DFT (r2SCAN) predicts that trigonal La$_{2}$PdPt$_{3}$Ga$_{2}$ (space group P3m1, No. 156) has an average partial charge on lanthanum by Bader partitioning of 1.63 e, an average partial charge on palladium by Bader partitioning of -0.68 e, an average partial charge on platinum by Bader partitioning of -1.16 e and an average partial charge on gallium by Bader partitioning of 0.46 e.
r2SCAN+U predicts that SrZnFe(PO4)2 (space group P-1) has an average partial charge on strontium by Bader partitioning of 1.71 e, an average partial charge on zinc by Bader partitioning of 1.41 e, an average partial charge on iron by Bader partitioning of 1.52 e, an average partial charge on phosphorus by Bader partitioning of 3.87 e and an average partial charge on oxygen by Bader partitioning of -1.55 e.
r2SCAN+rVV10 gives monoclinic C$_{15}$H$_{14}$N$_{2}$O$_{5}$W (space group P2$_{1}$, No. 4) an average partial charge on nitrogen by Bader partitioning of -1.22 e, an average partial charge on hydrogen by Bader partitioning of 0.04 e, an average partial charge on tungsten by Bader partitioning of 1.67 e, an average partial charge on carbon by Bader partitioning of 0.42 e and an average partial charge on oxygen by Bader partitioning of -1.20 e.
DFT (r2SCAN) predicts that rhombohedral trilithium diindium tris(phosphate) has an average partial charge on lithium by Bader partitioning of 0.91 e, an average partial charge on indium by Bader partitioning of 2.12 e, an average partial charge on phosphorus by Bader partitioning of 3.88 e and an average partial charge on oxygen by Bader partitioning of -1.55 e.
DFT (r2SCAN) gives cubic Y$_{2}$RuZn (space group Fm$\bar{3}$m, No. 225) an average partial charge on yttrium by Bader partitioning of 1.50 e, an average partial charge on ruthenium by Bader partitioning of -2.04 e and an average partial charge on zinc by Bader partitioning of -0.97 e.
r2SCAN+U gives triclinic Ca$_{4}$NiCo$_{3}$Si$_{8}$O$_{24}$ (space group P1, No. 1) an average partial charge on calcium by Bader partitioning of 1.64 e, an average partial charge on nickel by Bader partitioning of 1.40 e, an average partial charge on cobalt by Bader partitioning of 1.46 e, an average partial charge on silicon by Bader partitioning of 3.32 e and an average partial charge on oxygen by Bader partitioning of -1.62 e.
DFT (r2SCAN) gives hexagonal cobalt monotelluride (space group P6$_{3}$/mmc, No. 194) an average partial charge on cobalt by Bader partitioning of 0.28 e and an average partial charge on tellurium by Bader partitioning of -0.28 e.
DFT (r2SCAN) predicts that BaAgAl (space group P21/c) has an average partial charge on barium by Bader partitioning of 1.19 e, an average partial charge on silver by Bader partitioning of -1.43 e and an average partial charge on aluminum by Bader partitioning of 0.24 e.
DFT (r2SCAN) predicts that Ni4Zn3In (space group R-3m) has an average partial charge on nickel by Bader partitioning of -0.27 e, an average partial charge on zinc by Bader partitioning of 0.23 e and an average partial charge on indium by Bader partitioning of 0.39 e.
DFT (r2SCAN) gives orthorhombic dizirconium silicide (space group Pnma, No. 62) an average partial charge on zirconium by Bader partitioning of 1.02 e and an average partial charge on silicon by Bader partitioning of -2.05 e.
DFT (r2SCAN) predicts that orthorhombic Y$_{5}$Sn$_{11}$ (space group Immm, No. 71) has an average partial charge on yttrium by Bader partitioning of 1.54 e and an average partial charge on tin by Bader partitioning of -0.70 e.
r2SCAN+rVV10 predicts that monoclinic CuAuTe (space group C2/m, No. 12) has an average partial charge on copper by Bader partitioning of 0.32 e, an average partial charge on gold by Bader partitioning of -0.31 e and an average partial charge on tellurium by Bader partitioning of 0.00 e.
DFT (r2SCAN) gives LaP2 (space group Cc) an average partial charge on lanthanum by Bader partitioning of 1.70 e and an average partial charge on phosphorus by Bader partitioning of -0.85 e.
DFT (r2SCAN) predicts that rhombohedral BaSr$_{2}$Al$_{9}$ (space group R$\bar{3}$m, No. 166) has an average partial charge on barium by Bader partitioning of 1.06 e, an average partial charge on strontium by Bader partitioning of 1.22 e and an average partial charge on aluminum by Bader partitioning of -0.39 e.
DFT (r2SCAN) predicts that DyNi₄Si (space group Cmmm) has an average partial charge on dysprosium by Bader partitioning of 1.61 e, an average partial charge on nickel by Bader partitioning of -0.42 e and an average partial charge on silicon by Bader partitioning of 0.08 e.
DFT (r2SCAN) predicts that monoclinic Ba$_{2}$CuAu$_{6}$Bi (space group C2/m, No. 12) has an average partial charge on barium by Bader partitioning of 1.41 e, an average partial charge on copper by Bader partitioning of 0.24 e, an average partial charge on gold by Bader partitioning of -0.51 e and an average partial charge on bismuth by Bader partitioning of 0.00 e.
DFT (r2SCAN) gives monoclinic Fe$_{4}$RhPd$_{5}$ (space group C2/m, No. 12) an average partial charge on iron by Bader partitioning of 0.67 e, an average partial charge on rhodium by Bader partitioning of -0.44 e and an average partial charge on palladium by Bader partitioning of -0.45 e.
DFT (r2SCAN) predicts that HfMoCr4 (space group F-43m) has an average partial charge on hafnium by Bader partitioning of 1.40 e, an average partial charge on molybdenum by Bader partitioning of -0.16 e and an average partial charge on chromium by Bader partitioning of -0.31 e.
DFT (r2SCAN) predicts that tetragonal La$_{3}$CrN$_{5}$ (space group I4/mcm, No. 140) has an average partial charge on lanthanum by Bader partitioning of 1.91 e, an average partial charge on chromium by Bader partitioning of 1.74 e and an average partial charge on nitrogen by Bader partitioning of -1.49 e.
r2SCAN+U predicts that C16H12N4O22Rb2U (space group P-1) has an average partial charge on rubidium by Bader partitioning of 0.92 e, an average partial charge on uranium by Bader partitioning of 3.10 e, an average partial charge on carbon by Bader partitioning of 1.20 e, an average partial charge on oxygen by Bader partitioning of -1.22 e, an average partial charge on nitrogen by Bader partitioning of -1.28 e and an average partial charge on hydrogen by Bader partitioning of 0.65 e.
DFT (r2SCAN) predicts that tetragonal NbMn$_{3}$Pt$_{12}$ (space group P4/mmm, No. 123) has an average partial charge on niobium by Bader partitioning of 1.75 e, an average partial charge on manganese by Bader partitioning of 1.12 e and an average partial charge on platinum by Bader partitioning of -0.43 e.
r2SCAN+rVV10 gives monoclinic PtBr$_{2}$Cl$_{6}$ (space group C2/c, No. 15) an average partial charge on platinum by Bader partitioning of 1.04 e, an average partial charge on bromine by Bader partitioning of 0.20 e and an average partial charge on chlorine by Bader partitioning of -0.24 e.
DFT (r2SCAN) predicts that Sc2Zr (space group C2/m) has an average partial charge on scandium by Bader partitioning of 0.89 e and an average partial charge on zirconium by Bader partitioning of -1.77 e.
DFT (r2SCAN) predicts that tetragonal Sc$_{4}$Pt$_{5}$Zn (space group P4/mmm, No. 123) has an average partial charge on scandium by Bader partitioning of 1.69 e, an average partial charge on platinum by Bader partitioning of -1.46 e and an average partial charge on zinc by Bader partitioning of 0.55 e.
r2SCAN+rVV10 predicts that C14H13ClCuN2O6 (space group P-1) has an average partial charge on nitrogen by Bader partitioning of -1.33 e, an average partial charge on hydrogen by Bader partitioning of 0.24 e, an average partial charge on copper by Bader partitioning of 1.11 e, an average partial charge on carbon by Bader partitioning of 0.46 e, an average partial charge on oxygen by Bader partitioning of -1.23 e and an average partial charge on chlorine by Bader partitioning of -0.63 e.
DFT (r2SCAN) gives hexagonal Sr$_{3}$GaN$_{3}$ (space group P6$_{3}$/m, No. 176) an average partial charge on strontium by Bader partitioning of 1.44 e, an average partial charge on gallium by Bader partitioning of 1.09 e and an average partial charge on nitrogen by Bader partitioning of -1.80 e.
DFT (r2SCAN) predicts that Pd8AuSi2 (space group P1) has an average partial charge on palladium by Bader partitioning of -0.23 e, an average partial charge on gold by Bader partitioning of -0.20 e and an average partial charge on silicon by Bader partitioning of 1.02 e.
DFT (r2SCAN) predicts that MoNi6Rh (space group Fmmm) has an average partial charge on molybdenum by Bader partitioning of 0.83 e, an average partial charge on nickel by Bader partitioning of -0.07 e and an average partial charge on rhodium by Bader partitioning of -0.41 e.
DFT (r2SCAN) gives monoclinic La(OH)$_{2}$F (space group P2$_{1}$/m, No. 11) an average partial charge on lanthanum by Bader partitioning of 2.30 e, an average partial charge on oxygen by Bader partitioning of -1.28 e, an average partial charge on hydrogen by Bader partitioning of 0.55 e and an average partial charge on fluorine by Bader partitioning of -0.82 e.
DFT (r2SCAN) predicts that Li2HgO2 (space group I4/mmm) has an average partial charge on lithium by Bader partitioning of 0.90 e, an average partial charge on mercury by Bader partitioning of 0.72 e and an average partial charge on oxygen by Bader partitioning of -1.26 e.
DFT (r2SCAN) gives hexagonal ZrAuZn (space group P6$_{3}$/mmc, No. 194) an average partial charge on zirconium by Bader partitioning of 1.40 e, an average partial charge on gold by Bader partitioning of -1.41 e and an average partial charge on zinc by Bader partitioning of 0.01 e.
r2SCAN+rVV10 gives monoclinic CsBeInI$_{4}$ (space group P2$_{1}$/m, No. 11) an average partial charge on cesium by Bader partitioning of 0.83 e, an average partial charge on beryllium by Bader partitioning of 1.62 e, an average partial charge on indium by Bader partitioning of 0.68 e and an average partial charge on iodine by Bader partitioning of -0.78 e.